{"compound": "gaseous CrCp", "system": "name: (cyclopentadienyl)chromium", "method": "G0W0@ωB97X-D3(BJ)//ωB97X-D3(BJ)", "remark": "not checked against measurements", "binding energy of occupied level 7 (counted from the highest, with levels of like energy grouped) [eV]": 12.6, "binding energy of occupied level 8 (counted from the highest, with levels of like energy grouped) [eV]": 13.2, "binding energy of occupied level 9 (counted from the highest, with levels of like energy grouped) [eV]": 17.0, "binding energy of occupied level 10 (counted from the highest, with levels of like energy grouped) [eV]": 17.4, "binding energy of occupied level 11 (counted from the highest, with levels of like energy grouped) [eV]": 21.8, "binding energy of occupied level 12 (counted from the highest, with levels of like energy grouped) [eV]": 26.2}
{"compound": "gaseous SiFI3", "system": "name: fluorotriiodosilane", "method": "G0W0@ωB97X-D3(BJ)//ωB97X-D3(BJ)", "binding energy of occupied level 7 (counted from the highest, with levels of like energy grouped) [eV]": 16.4, "binding energy of occupied level 8 (counted from the highest, with levels of like energy grouped) [eV]": 18.7}
{"compound": "gaseous Se(CF3)2", "system": "name: bis(trifluoromethyl)selenium", "method": "G0W0@ωB97X-D3(BJ)//ωB97X-D3(BJ)", "binding energy of occupied level 7 (counted from the highest, with levels of like energy grouped) [eV]": 17.5, "binding energy of occupied level 8 (counted from the highest, with levels of like energy grouped) [eV]": 18.6}
{"compound": "gaseous CH2NMe2", "system": "name: dimethylaminomethyl radical", "method": "G0W0@ωB97X-D3(BJ)//ωB97X-D3(BJ)", "remark": "not checked against measurements", "binding energy of occupied level 7 (counted from the highest, with levels of like energy grouped) [eV]": 14.3, "binding energy of occupied level 8 (counted from the highest, with levels of like energy grouped) [eV]": 15.9, "binding energy of occupied level 9 (counted from the highest, with levels of like energy grouped) [eV]": 16.3, "binding energy of occupied level 10 (counted from the highest, with levels of like energy grouped) [eV]": 16.5, "binding energy of occupied level 11 (counted from the highest, with levels of like energy grouped) [eV]": 19.2, "binding energy of occupied level 12 (counted from the highest, with levels of like energy grouped) [eV]": 19.7}
{"compound": "gaseous InH(OiPr)", "system": "name: hydrido(isopropoxo)indium", "method": "G0W0@ωB97X-D3(BJ)//ωB97X-D3(BJ)", "remark": "not checked against measurements", "binding energy of occupied level 7 (counted from the highest, with levels of like energy grouped) [eV]": 12.7, "binding energy of occupied level 8 (counted from the highest, with levels of like energy grouped) [eV]": 13.7, "binding energy of occupied level 9 (counted from the highest, with levels of like energy grouped) [eV]": 13.9, "binding energy of occupied level 10 (counted from the highest, with levels of like energy grouped) [eV]": 14.6, "binding energy of occupied level 11 (counted from the highest, with levels of like energy grouped) [eV]": 15.2, "binding energy of occupied level 12 (counted from the highest, with levels of like energy grouped) [eV]": 15.9}
{"compound": "gaseous WFCl5", "system": "name: pentachlorofluorotungsten", "method": "G0W0@ωB97X-D3(BJ)//ωB97X-D3(BJ)", "remark": "not checked against measurements", "binding energy of occupied level 7 (counted from the highest, with levels of like energy grouped) [eV]": 14.2, "binding energy of occupied level 8 (counted from the highest, with levels of like energy grouped) [eV]": 14.6, "binding energy of occupied level 9 (counted from the highest, with levels of like energy grouped) [eV]": 15.4, "binding energy of occupied level 10 (counted from the highest, with levels of like energy grouped) [eV]": 15.5, "binding energy of occupied level 11 (counted from the highest, with levels of like energy grouped) [eV]": 16.3, "binding energy of occupied level 12 (counted from the highest, with levels of like energy grouped) [eV]": 17.4}
{"compound": "gaseous SiCl3(acac)", "system": "name: (acetylacetonato)trichlorosilane", "method": "G0W0@ωB97X-D3(BJ)//ωB97X-D3(BJ)", "binding energy of occupied level 7 (counted from the highest, with levels of like energy grouped) [eV]": 11.9, "binding energy of occupied level 8 (counted from the highest, with levels of like energy grouped) [eV]": 12.1, "binding energy of occupied level 9 (counted from the highest, with levels of like energy grouped) [eV]": 12.4, "binding energy of occupied level 10 (counted from the highest, with levels of like energy grouped) [eV]": 13.6, "binding energy of occupied level 11 (counted from the highest, with levels of like energy grouped) [eV]": 13.6, "binding energy of occupied level 12 (counted from the highest, with levels of like energy grouped) [eV]": 14.0}
{"compound": "gaseous SiFBr3", "system": "name: tribromofluorosilane", "method": "G0W0@ωB97X-D3(BJ)//ωB97X-D3(BJ)", "binding energy of occupied level 7 (counted from the highest, with levels of like energy grouped) [eV]": 16.8, "binding energy of occupied level 8 (counted from the highest, with levels of like energy grouped) [eV]": 19.2}
{"compound": "gaseous Mo(NtBu)(NH2)2", "system": "name: diamido(tert-butylimido)molybdenum", "method": "G0W0@ωB97X-D3(BJ)//ωB97X-D3(BJ)", "remark": "not checked against measurements; a ground state's spin is unsure", "binding energy of occupied level 7 (counted from the highest, with levels of like energy grouped) [eV]": 12.5, "binding energy of occupied level 8 (counted from the highest, with levels of like energy grouped) [eV]": 13.1, "binding energy of occupied level 9 (counted from the highest, with levels of like energy grouped) [eV]": 13.1, "binding energy of occupied level 10 (counted from the highest, with levels of like energy grouped) [eV]": 13.9, "binding energy of occupied level 11 (counted from the highest, with levels of like energy grouped) [eV]": 14.0, "binding energy of occupied level 12 (counted from the highest, with levels of like energy grouped) [eV]": 15.2}
{"compound": "gaseous TiCl3(OMe)", "system": "name: trichloro(methoxo)titanium", "method": "G0W0@ωB97X-D3(BJ)//ωB97X-D3(BJ)", "remark": "not checked against measurements", "binding energy of occupied level 7 (counted from the highest, with levels of like energy grouped) [eV]": 13.4, "binding energy of occupied level 8 (counted from the highest, with levels of like energy grouped) [eV]": 16.7, "binding energy of occupied level 9 (counted from the highest, with levels of like energy grouped) [eV]": 16.8, "binding energy of occupied level 10 (counted from the highest, with levels of like energy grouped) [eV]": 23.2, "binding energy of occupied level 11 (counted from the highest, with levels of like energy grouped) [eV]": 24.5, "binding energy of occupied level 12 (counted from the highest, with levels of like energy grouped) [eV]": 31.5}
{"compound": "gaseous BF2(OH)", "system": "name: difluoro(hydroxy)borane", "method": "G0W0@ωB97X-D3(BJ)//ωB97X-D3(BJ)", "binding energy of occupied level 7 (counted from the highest, with levels of like energy grouped) [eV]": 19.0, "binding energy of occupied level 8 (counted from the highest, with levels of like energy grouped) [eV]": 19.9}
{"compound": "gaseous RhBr2", "system": "name: rhodium dibromide", "method": "G0W0@ωB97X-D3(BJ)//ωB97X-D3(BJ)", "remark": "not checked against measurements", "binding energy of occupied level 7 (counted from the highest, with levels of like energy grouped) [eV]": 11.6, "binding energy of occupied level 8 (counted from the highest, with levels of like energy grouped) [eV]": 11.7, "binding energy of occupied level 9 (counted from the highest, with levels of like energy grouped) [eV]": 11.9, "binding energy of occupied level 10 (counted from the highest, with levels of like energy grouped) [eV]": 13.5, "binding energy of occupied level 11 (counted from the highest, with levels of like energy grouped) [eV]": 13.6, "binding energy of occupied level 12 (counted from the highest, with levels of like energy grouped) [eV]": 14.7}
{"compound": "gaseous HfCl4(PH3)", "system": "name: tetrachloro(phosphine)hafnium", "method": "G0W0@ωB97X-D3(BJ)//ωB97X-D3(BJ)", "remark": "not checked against measurements", "binding energy of occupied level 7 (counted from the highest, with levels of like energy grouped) [eV]": 13.1, "binding energy of occupied level 8 (counted from the highest, with levels of like energy grouped) [eV]": 13.2, "binding energy of occupied level 9 (counted from the highest, with levels of like energy grouped) [eV]": 14.1, "binding energy of occupied level 10 (counted from the highest, with levels of like energy grouped) [eV]": 15.3, "binding energy of occupied level 11 (counted from the highest, with levels of like energy grouped) [eV]": 22.4, "binding energy of occupied level 12 (counted from the highest, with levels of like energy grouped) [eV]": 24.4}
{"compound": "gaseous MoMe(CO)2", "system": "name: dicarbonyl(methyl)molybdenum", "method": "G0W0@ωB97X-D3(BJ)//ωB97X-D3(BJ)", "remark": "not checked against measurements", "binding energy of occupied level 7 (counted from the highest, with levels of like energy grouped) [eV]": 13.8, "binding energy of occupied level 8 (counted from the highest, with levels of like energy grouped) [eV]": 14.6, "binding energy of occupied level 9 (counted from the highest, with levels of like energy grouped) [eV]": 14.9, "binding energy of occupied level 10 (counted from the highest, with levels of like energy grouped) [eV]": 15.4, "binding energy of occupied level 11 (counted from the highest, with levels of like energy grouped) [eV]": 17.7, "binding energy of occupied level 12 (counted from the highest, with levels of like energy grouped) [eV]": 18.2}
{"compound": "gaseous Fe(CO)3(PF3)", "system": "name: tricarbonyl(trifluorophosphine)iron", "method": "G0W0@ωB97X-D3(BJ)//ωB97X-D3(BJ)", "remark": "not checked against measurements; a ground state's spin is unsure", "binding energy of occupied level 7 (counted from the highest, with levels of like energy grouped) [eV]": 13.1, "binding energy of occupied level 8 (counted from the highest, with levels of like energy grouped) [eV]": 15.0, "binding energy of occupied level 9 (counted from the highest, with levels of like energy grouped) [eV]": 15.1, "binding energy of occupied level 10 (counted from the highest, with levels of like energy grouped) [eV]": 15.3, "binding energy of occupied level 11 (counted from the highest, with levels of like energy grouped) [eV]": 15.7, "binding energy of occupied level 12 (counted from the highest, with levels of like energy grouped) [eV]": 16.0}
{"compound": "gaseous RhCp(NH3)", "system": "name: ammine(cyclopentadienyl)rhodium", "method": "G0W0@ωB97X-D3(BJ)//ωB97X-D3(BJ)", "remark": "not checked against measurements", "binding energy of occupied level 7 (counted from the highest, with levels of like energy grouped) [eV]": 8.5, "binding energy of occupied level 8 (counted from the highest, with levels of like energy grouped) [eV]": 9.4, "binding energy of occupied level 9 (counted from the highest, with levels of like energy grouped) [eV]": 9.7, "binding energy of occupied level 10 (counted from the highest, with levels of like energy grouped) [eV]": 12.2, "binding energy of occupied level 11 (counted from the highest, with levels of like energy grouped) [eV]": 12.4, "binding energy of occupied level 12 (counted from the highest, with levels of like energy grouped) [eV]": 13.0}
{"compound": "gaseous AuO", "system": "name: gold monoxide", "method": "G0W0@ωB97X-D3(BJ)//ωB97X-D3(BJ)", "remark": "not checked against measurements", "binding energy of occupied level 7 (counted from the highest, with levels of like energy grouped) [eV]": 12.6, "binding energy of occupied level 8 (counted from the highest, with levels of like energy grouped) [eV]": 13.4, "binding energy of occupied level 9 (counted from the highest, with levels of like energy grouped) [eV]": 13.6, "binding energy of occupied level 10 (counted from the highest, with levels of like energy grouped) [eV]": 14.3, "binding energy of occupied level 11 (counted from the highest, with levels of like energy grouped) [eV]": 26.9, "binding energy of occupied level 12 (counted from the highest, with levels of like energy grouped) [eV]": 29.1}
{"compound": "gaseous AsH2(iPr)", "system": "name: isopropylarsine", "method": "G0W0@ωB97X-D3(BJ)//ωB97X-D3(BJ)", "binding energy of occupied level 7 (counted from the highest, with levels of like energy grouped) [eV]": 14.4, "binding energy of occupied level 8 (counted from the highest, with levels of like energy grouped) [eV]": 15.1, "binding energy of occupied level 9 (counted from the highest, with levels of like energy grouped) [eV]": 15.7, "binding energy of occupied level 10 (counted from the highest, with levels of like energy grouped) [eV]": 18.6}
{"compound": "gaseous YH(NEtMe)2", "system": "name: bis(ethylmethylamido)hydridoyttrium", "method": "G0W0@ωB97X-D3(BJ)//ωB97X-D3(BJ)", "remark": "not checked against measurements", "binding energy of occupied level 7 (counted from the highest, with levels of like energy grouped) [eV]": 12.6, "binding energy of occupied level 8 (counted from the highest, with levels of like energy grouped) [eV]": 12.9, "binding energy of occupied level 9 (counted from the highest, with levels of like energy grouped) [eV]": 13.3, "binding energy of occupied level 10 (counted from the highest, with levels of like energy grouped) [eV]": 13.8, "binding energy of occupied level 11 (counted from the highest, with levels of like energy grouped) [eV]": 14.4, "binding energy of occupied level 12 (counted from the highest, with levels of like energy grouped) [eV]": 14.5}
{"compound": "gaseous AlH(SiH3)", "system": "name: hydrido(silyl)aluminium", "method": "G0W0@ωB97X-D3(BJ)//ωB97X-D3(BJ)", "remark": "not checked against measurements", "binding energy of occupied level 7 (counted from the highest, with levels of like energy grouped) [eV]": 17.8}
{"compound": "gaseous SiHMeCl", "system": "name: chlorohydrido(methyl)silicon", "method": "G0W0@ωB97X-D3(BJ)//ωB97X-D3(BJ)", "remark": "not checked against measurements", "binding energy of occupied level 7 (counted from the highest, with levels of like energy grouped) [eV]": 14.9, "binding energy of occupied level 8 (counted from the highest, with levels of like energy grouped) [eV]": 15.1, "binding energy of occupied level 9 (counted from the highest, with levels of like energy grouped) [eV]": 16.8, "binding energy of occupied level 10 (counted from the highest, with levels of like energy grouped) [eV]": 17.3, "binding energy of occupied level 11 (counted from the highest, with levels of like energy grouped) [eV]": 23.1, "binding energy of occupied level 12 (counted from the highest, with levels of like energy grouped) [eV]": 25.3}
{"compound": "gaseous TaCl2I", "system": "name: dichloroiodotantalum", "method": "G0W0@ωB97X-D3(BJ)//ωB97X-D3(BJ)", "remark": "not checked against measurements; a ground state's spin is unsure", "binding energy of occupied level 7 (counted from the highest, with levels of like energy grouped) [eV]": 12.9, "binding energy of occupied level 8 (counted from the highest, with levels of like energy grouped) [eV]": 13.5, "binding energy of occupied level 9 (counted from the highest, with levels of like energy grouped) [eV]": 14.4, "binding energy of occupied level 10 (counted from the highest, with levels of like energy grouped) [eV]": 20.9, "binding energy of occupied level 11 (counted from the highest, with levels of like energy grouped) [eV]": 25.2}
{"compound": "gaseous SiH(NMe2)3", "system": "name: tris(dimethylamino)silane (3DMAS)", "method": "G0W0@ωB97X-D3(BJ)//ωB97X-D3(BJ)", "binding energy of occupied level 7 (counted from the highest, with levels of like energy grouped) [eV]": 13.8, "binding energy of occupied level 8 (counted from the highest, with levels of like energy grouped) [eV]": 14.7, "binding energy of occupied level 9 (counted from the highest, with levels of like energy grouped) [eV]": 15.0, "binding energy of occupied level 10 (counted from the highest, with levels of like energy grouped) [eV]": 15.4, "binding energy of occupied level 11 (counted from the highest, with levels of like energy grouped) [eV]": 15.7, "binding energy of occupied level 12 (counted from the highest, with levels of like energy grouped) [eV]": 16.0}
{"compound": "gaseous SiHClBr2", "system": "name: dibromochlorosilane", "method": "G0W0@ωB97X-D3(BJ)//ωB97X-D3(BJ)", "binding energy of occupied level 7 (counted from the highest, with levels of like energy grouped) [eV]": 18.1}